MoCo2Pt (I-4m2), (100)-oriented surface, 5.5 Å thick
functional: HSE06
magnetization M: 1.0 μ_B/atom

Ca4Ag3Bi (R-3m), neutral Ca vacancy (next to 7 Ag, 1 Bi and 6 Ca), 32-atom cell
functional: r²SCAN
DOS near EF (about ±0.4 eV): 0.452 states/eV per atom

CaY2Al9 (R-3m), Lu substituting for Y (Lu_Y), 1 out of 8
functional: PBEsol
DOS near EF (about ±0.4 eV): 0.455 states/eV per atom

Sr3Ti2O6 (I4/mmm), (101) surface, 11.5 Å film
functional: PBEsol
WF: 1.8 eV

In2Ga4TeS3Se2 (Cm)
functional: r2SCAN+D3(BJ)
formation energy from the elements: -0.6 eV per atom

ZrNiAl-type GdPdAl, (10-10)-oriented surface, 18.5 Å thick
functional: PBEsol+DMFT
largest screened d-shell local moment in the paramagnetic phase: 0.003 μB
largest instantaneous d-shell magnetic moment: 0.767 μB
mass enhancement m*/m: 1.002

Zr3TaW8 (P3m1)
functional: r²SCAN
formation energy from the elements: -0.1 eV per atom

BaZnO2 (Pnma)
functional: DSH
computed maximum bandgap in the neighbourhood of the Fermi energy: 5.228 eV
computed energy gap between occupied and unoccupied states: 5.228 eV

Co3PdNi2 (P-6m2)
functional: r²SCAN
volume: 11 Å3/atom

SrAg2Te2 (I4/mmm)
functional: PET-OMAD-S (machine-learned potential)
volume: 27 Å3/atom

Y2TaNbO8 (C2)
functional: optB88-vdW
formation energy from the elements: -3.7 eV per atom

Ba2La4Sb3O2 (I4/mmm), neutral vacant O site (Va_O), 33-atom supercell, elemental reference states
functional: PBEsol
formation energy: 6.4 eV

AgInTe2 (P21)
functional: LDA
remark: doubtful: it includes the strain energy of another functional's geometry
formation energy from the elements: -0.1 eV per atom
measured: AgInTe2 (I-42d): formation enthalpy -123 kJ/mol

Pd5Ag (Cmmm), (010)-oriented surface, 17.6 Å thick
functional: HSE06
remark: doubtful: it includes the strain energy of another functional's geometry
surface energy γ: 1.5 J m-2

Mg3Cd4S6Se (Cm)
functional: BLYP
computed maximum bandgap in the neighbourhood of the Fermi energy: 1.599 eV
computed energy gap between occupied and unoccupied states: 1.599 eV

In5SbTe9 (P31m)
functional: HSE12s
computed bandgap: 0.0 eV

LiH2AsOF6 (Imma), neutral vacant H site (Va_H), 44-site supercell
functional: PBEsol
remark: doubtful: differences from other cells or methods may come from unequal k-meshes, smearings or other settings
maximum spin magnetic moment on a single atom: 0.417 μB

La2Ni4GeSi3 (P-4m2), neutral La vacancy, 30-atom cell, from the pure elements
functional: r²SCAN
formation energy: 4.7 eV

AgIn3Sb2Te2 (P-4m2), Hg substituting for In (next to 2 Sb and 2 Te), 1 in 12
functional: r²SCAN
a-axis lattice constant: 4.590 angstrom
lattice parameter c: 13.12 angstrom
average nearest-neighbor distance at the 4-coordinate dopant site: 2.822 angstrom
lattice volume change on a per-atom basis: -0.362 %

AgInZrTe3 (P21/m), (010)-oriented surface, 6.1 Å thick
functional: HISS
WF: 5.1 eV

SnPt4Se10 (P-3m1)
functional: HSE06+D3(BJ)
C33: 50.06 GPa
C44: 32.58 GPa
Hill-averaged Poisson ratio: 0.254

Si3CSn2 (Cm)
functional: PBEsol
volume: 20 Å3/atom

Nb2AuC (R-3m), neutral Nb interstitial (Nb_i), 28-site supercell
functional: r²SCAN
maximum host-atom displacement: 0.925 angstrom

Ge7Si4C (Cm), neutral vacant Ge site (Va_Ge) (site 6 of 7), 36-atom supercell, elemental reference states
functional: HSE06
remark: doubtful: it includes the strain energy of another functional's geometry
formation energy: 3.6 eV